When the Sc4Pt2CuZn (11-20) surface [R-3m, rhombohedral] (6.9 Å slab) is calculated with MACE-MPA-0 (machine-learned potential), the surface energy per unit area is 1.11 J m-2.